Simulation summary

We ran r2SCAN ΔSCF on a defect pair of Cd at the In position and P on the In site in cubic indium(III) phosphide in F4̄3m (charge -1, atom: P with 3 P at 2.21 to 2.26 Å, part of the defect) (remark: such values missed their lab check, which had only other elements; one k-point can split like atoms by about 0.3 eV) and found that its core-level P 2p binding-energy shift (relative to the perfect crystal) is 1.38 eV, its initial-state part of the P 2p shift (relative to the perfect crystal) is 1.21 eV and its final-state (screening) part of the P 2p shift (relative to the perfect crystal) is 0.17 eV.
When Ge on P's site in zinc-blende GaP in F-43m (charge -1, atom: P with 4 Ga at 2.34 to 2.37 Å, 3.9 Å from the defect) is calculated with PBEsol ΔSCF on r2SCAN geometries (remark: such values missed their lab check, which had only other elements; one k-point can split like atoms by about 0.3 eV), the core-level P 2p binding-energy shift (relative to the perfect crystal) is -0.32 eV.
We ran r2SCAN ΔSCF on P on Ge's site next to a vacancy of Ge in α-quartz GeO2 in P3121 (charge -1, atom: P with 4 O at 1.47 to 1.60 Å, part of the defect) (remark: such values missed their lab check, which had only other elements) and found that its core-level P 2p binding-energy shift (relative to P on Ge's site at charge +1) is -2.84 eV, its initial-state part of the P 2p shift (relative to P on Ge's site at charge +1) is -2.87 eV and its final-state (screening) part of the P 2p shift (relative to P on Ge's site at charge +1) is 0.03 eV.